DFT results

[HSE06] I₆MnNa₂Tl (R3, rhombohedral): calculated Eg = 0.2 eV
[HSE06] EuO₁₄P₅ (P2₁/c, monoclinic): calculated Eg = 3.4 eV